Calculated properties

Compound; Space group; System; Method; Work function [eV]
cubic CuS₄Ti₂; -; (100) face, terminated by Cu over Ti₂S₄; r²SCAN; 4.9
CoNi₇; P-6m2; (10-10) face, terminated by CoNi over 2 Ni; r²SCAN; 4.8
Pt₂RhSc₄Zn; R-3m; (0001) face, terminated by Sc over Pt; r²SCAN; 2.7
ScZn₁₂; I4/mmm; (110) face, terminated by half a plane of Zn over 2 Zn and 2 Zn; r²SCAN; 4.5
La4Pd3Ga; Pmm2; (011) surface, ending in La over Ga; r²SCAN; 3.3
CrFe₆Ge; P4/mmm; (101) face, terminated by CrGe over 2 Fe; r²SCAN; 4.2
Nb₅Ta; Cmmm; (110) face, terminated by half a plane of Nb over Nb, Nb and Ta; r²SCAN; 3.9
Nb₃P; P4₂/n; (001) face, terminated by Nb (out of NbP) over P (out of NbP) and 2 Nb; r²SCAN; 4.1